Calculated properties

crystal  case  theory  remark  result
a shorted capacitor of tetragonal (P42/nmc) Hf0.5Zr0.5O2 (100) between Mo(110) electrodes  8 cation planes thick, ordered alloy, clamped to the polar phase's lattice, pseudocubic indices, fourfold axis in the plane along the polar phase's long axis, bcc Mo strained to fit the film, abrupt single-domain model  PBEsol on r2SCAN+rVV10 geometries  not checked against measurements  energy difference ΔE with respect to the equivalent polar-film capacitor 45 meV per formula unit; part of the energy relative to the polar capacitor that comes from the two interfaces and the field -0.14 J/m²
HfO₂(100) thin-film capacitor (tetragonal P42/nmc phase, W(110) electrodes, short-circuited)  8 cation planes thick, clamped to the polar phase's lattice, pseudocubic indices, fourfold axis in the plane along the polar phase's long axis, bcc W strained to fit the film, abrupt single-domain model  r2SCAN+rVV10  not checked against measurements  energy difference ΔE with respect to the equivalent polar-film capacitor 87 meV per formula unit; part of the energy relative to the polar capacitor that comes from the two interfaces and the field -0.03 J/m²
shorted capacitor of monoclinic (P21/c) ZrO2 (001) between Ti-ended TiN(111) electrodes  8 cation planes thick, clamped to the polar phase's lattice, twofold axis a along the polar phase's long axis, rock-salt TiN strained to fit the film, abrupt single-domain model  r2SCAN+rVV10  not checked against measurements  energy difference ΔE with respect to the equivalent polar-film capacitor 0 meV per formula unit; part of the energy relative to the polar capacitor that comes from the two interfaces and the field 0.29 J/m²
HfO₂(100) thin-film capacitor (tetragonal P42/nmc phase, Mo(110) electrodes, short-circuited)  8 cation planes thick, clamped to the polar phase's lattice, pseudocubic indices, fourfold axis in the plane along the polar phase's long axis, bcc Mo strained to fit the film, abrupt single-domain model  PBEsol on r2SCAN+rVV10 geometries  not checked against measurements  energy difference ΔE with respect to the equivalent polar-film capacitor 68 meV per formula unit; part of the energy relative to the polar capacitor that comes from the two interfaces and the field -0.15 J/m²
shorted MIM capacitor with a monoclinic (P21/c) Hf₀.₅Zr₀.₅O₂(001) dielectric and W(110) electrodes  8 cation planes thick, ordered alloy, clamped to the polar phase's lattice, twofold axis a along the polar phase's long axis, bcc W strained to fit the film, abrupt single-domain model  LDA on r2SCAN+rVV10 geometries  not checked against measurements  energy difference ΔE with respect to the equivalent polar-film capacitor 2 meV per formula unit; part of the energy relative to the polar capacitor that comes from the two interfaces and the field 0.42 J/m²
a shorted capacitor of monoclinic (P21/c) HfO2 (001) between Ti-ended TiN(111) electrodes  8 cation planes thick, clamped to the polar phase's lattice, twofold axis a along the polar phase's long axis, rock-salt TiN strained to fit the film, abrupt single-domain model  PBEsol on r2SCAN+rVV10 geometries  not checked against measurements  energy difference ΔE with respect to the equivalent polar-film capacitor -15 meV per formula unit; part of the energy relative to the polar capacitor that comes from the two interfaces and the field 0.37 J/m²
shorted MIM capacitor with a monoclinic (P21/c) ZrO₂(001) dielectric and W(110) electrodes  8 cation planes thick, clamped to the polar phase's lattice, twofold axis a along the polar phase's long axis, bcc W strained to fit the film, abrupt single-domain model  LDA on r2SCAN+rVV10 geometries  not checked against measurements  energy difference ΔE with respect to the equivalent polar-film capacitor -9 meV per formula unit; part of the energy relative to the polar capacitor that comes from the two interfaces and the field 0.27 J/m²
a shorted capacitor of monoclinic (P21/c) Hf0.5Zr0.5O2 (001) between Ru(0001) electrodes  8 cation planes thick, ordered alloy, clamped to the polar phase's lattice, twofold axis a along the polar phase's long axis, hcp Ru strained to fit the film, abrupt single-domain model  RPBE on r2SCAN+rVV10 geometries  not checked against measurements; the electrode is strained by up to 5.9%  energy difference ΔE with respect to the equivalent polar-film capacitor -77 meV per formula unit; part of the energy relative to the polar capacitor that comes from the two interfaces and the field -0.03 J/m²
a shorted capacitor of monoclinic (P21/c) ZrO2 (001) between Ru(0001) electrodes  8 cation planes thick, clamped to the polar phase's lattice, twofold axis a along the polar phase's long axis, hcp Ru strained to fit the film, abrupt single-domain model  RPBE on r2SCAN+rVV10 geometries  not checked against measurements; the electrode is strained by up to 5.5%  energy difference ΔE with respect to the equivalent polar-film capacitor -86 meV per formula unit; part of the energy relative to the polar capacitor that comes from the two interfaces and the field -0.15 J/m²
a shorted capacitor of tetragonal (P42/nmc) ZrO2 (100) between Si-ended CoSi2(001) electrodes  8 cation planes thick, clamped to the polar phase's lattice, pseudocubic indices, fourfold axis in the plane along the polar phase's long axis, fluorite-type CoSi2 strained to fit the film, abrupt single-domain model  r2SCAN+rVV10  not checked against measurements; the film's middle turned polar  energy difference ΔE with respect to the equivalent polar-film capacitor -1 meV per formula unit
shorted capacitor of monoclinic (P21/c) HfO2 (001) between Si-ended CoSi2(001) electrodes  8 cation planes thick, clamped to the polar phase's lattice, twofold axis a along the polar phase's long axis, fluorite-type CoSi2 strained to fit the film, abrupt single-domain model  r2SCAN+rVV10  not checked against measurements; the electrode is strained by up to 5.6%  energy difference ΔE with respect to the equivalent polar-film capacitor -15 meV per formula unit; part of the energy relative to the polar capacitor that comes from the two interfaces and the field 0.24 J/m²